Computed values

[rev-vdW-DF2] Ge6SiC in R3m, (11-20) surface plane, 5.7 Å thick film (remark: doubtful: it includes the strain energy of another functional's geometry): surface energy γ = 0.8 J m-2